{"formula": "BeF2", "sg": "Immm", "xc": "r2SCAN", "ΔH_f [eV per atom]": -3.44, "lab value": "BeF2 (β, cristobalite): formation enthalpy -244.7 kcal/mol (298 K)"}
{"formula": "KTlPb2S3", "sg": "P21/m", "xc": "r2SCAN+rVV10", "ΔH_f [eV per atom]": -0.76}
{"formula": "K2As3", "sg": "Fmmm", "xc": "r2SCAN+rVV10", "ΔH_f [eV per atom]": -0.53}
{"formula": "AgIn5Po8", "sg": "P-42m", "xc": "r2SCAN+rVV10", "ΔH_f [eV per atom]": -0.23}
{"formula": "Ta6CN2", "sg": "P-31m", "xc": "r2SCAN", "ΔH_f [eV per atom]": -0.91}
{"formula": "Na2Sr(O2)2", "sg": "I-42d", "xc": "r2SCAN", "ΔH_f [eV per atom]": -1.51}
{"formula": "Lu2Sc2Co", "sg": "Pbcm", "xc": "PBEsol", "ΔH_f [eV per atom]": -0.15}
{"formula": "Zr3N4", "sg": "P21/m", "xc": "PBE", "ΔH_f [eV per atom]": -1.44}
{"formula": "CaThH6", "sg": "P4/mmm", "xc": "r2SCANh", "ΔH_f [eV per atom]": -0.60}
{"formula": "YMn3O6", "sg": "C2/m", "xc": "r2SCAN", "ΔH_f [eV per atom]": -2.52}
{"formula": "Na4Hg3Ga", "sg": "R-3m", "xc": "r2SCAN", "ΔH_f [eV per atom]": -0.21}
{"formula": "LaPdSb", "sg": "F-43m", "xc": "r2SCAN+rVV10", "ΔH_f [eV per atom]": -1.23}
{"formula": "TlSbSe2", "sg": "P4/mmm", "xc": "r2SCAN+rVV10", "ΔH_f [eV per atom]": -0.10}
{"formula": "Na5Ru3O10", "sg": "C2/m", "xc": "r2SCAN", "ΔH_f [eV per atom]": -1.44}
{"formula": "L21 Pd2HfIn", "xc": "r2SCAN", "ΔH_f [eV per atom]": -0.73}
{"formula": "Ag2NiPdF6", "sg": "R-3", "xc": "r2SCAN+U", "ΔH_f [eV per atom]": -1.59}
{"formula": "WMnP", "sg": "Pnma", "xc": "r2SCAN", "ΔH_f [eV per atom]": -0.31}
{"formula": "YCoSn", "sg": "P-62m", "xc": "PBE", "ΔH_f [eV per atom]": -0.48}
{"formula": "Li5BrF4", "sg": "I4/m", "xc": "r2SCAN0", "ΔH_f [eV per atom]": -2.78}
{"formula": "Cs2ZrF6", "sg": "P63mc", "xc": "r2SCAN", "ΔH_f [eV per atom]": -3.68}
{"formula": "NbCuGa", "sg": "Amm2", "xc": "r2SCAN", "ΔH_f [eV per atom]": -0.27}
{"formula": "K3As7", "sg": "R-3", "xc": "r2SCAN+rVV10", "ΔH_f [eV per atom]": -0.41}
{"formula": "PdPS", "sg": "Cmc21", "xc": "r2SCAN", "ΔH_f [eV per atom]": -0.48}
{"formula": "SmPdTl", "sg": "P-62m", "xc": "PBEsol", "ΔH_f [eV per atom]": -0.69}
{"formula": "K4BeP2", "sg": "R-3m", "xc": "LAK", "ΔH_f [eV per atom]": -0.53}
{"formula": "LiLaSbAs", "sg": "P4/nmm", "xc": "PBE", "ΔH_f [eV per atom]": -1.01}
{"formula": "CoCl2", "sg": "Cm", "xc": "r2SCAN+rVV10", "ΔH_f [eV per atom]": -1.03, "lab value": "CoCl2 (CdCl2 type, R-3m): formation enthalpy -74.1 kcal/mol (298 K)"}
{"formula": "Si2O3F2", "sg": "I213", "xc": "r2SCAN", "ΔH_f [eV per atom]": -3.14}
{"formula": "Ba2LaN2", "sg": "P63/mmc", "xc": "r2SCAN+rVV10", "ΔH_f [eV per atom]": -1.00}
{"formula": "CrV3Se3S", "sg": "P1", "xc": "r2SCAN", "ΔH_f [eV per atom]": -1.00}
{"formula": "AgRhF4", "sg": "Cmmm", "xc": "r2SCAN", "ΔH_f [eV per atom]": -1.56}
{"formula": "Cs2Hf4O9", "sg": "R-3m", "xc": "PBE", "ΔH_f [eV per atom]": -2.96}